Calculated properties

trigonal HfSe2 (0001) on top of cubic ZrO2 (111), coincidence cell 2 by r²SCAN+rVV10 => work of separation 0.322 J/m², shortest distance across 2.99 Å, interface dipole 0.0622 eV
tetragonal TiAl (101) on top of orthorhombic SrCaSi (001) by r²SCAN+rVV10 (remark: this method failed a lab check: work of separation) => work of separation 1.68 J/m²
4H-CdBr2 (0001) [4H polytype]/tetragonal TlInSe2 (110) heterostructure, coincidence cell 2 by r²SCAN+rVV10 with HSE06 band edges => valence offset (film less substrate) -3.29 eV, conduction offset (film less substrate) -0.348 eV
tetragonal Cu2CdGeSe4 (001) on top of tetragonal Bi2OS2 (001) by r²SCAN+rVV10 => work of separation 0.535 J/m², shortest distance across 2.28 Å, interface dipole 0.563 eV
α-strontium disilicide by r²SCAN => work of adhesion to Al(111) by r2SCAN 1.00 J/m²
tetragonal AlInP2 (100) [zincblende (110)]/tetragonal PbTiO3 (100) heterostructure by r²SCAN+rVV10 with HSE06 band edges => valence offset (film less substrate) 1.42 eV, conduction offset (film less substrate) 0.752 eV
rhombohedral Bi2GeTe4 (0001)/monoclinic As2Te3 (001) heterostructure by r²SCAN+rVV10 with HSE06 band edges => valence offset (film less substrate) -0.369 eV, conduction offset (film less substrate) -0.691 eV
trigonal HfS2 (0001) on top of cubic ZnS (111)A by r²SCAN+rVV10 => work of separation 0.389 J/m², shortest distance across 2.75 Å, interface dipole -0.435 eV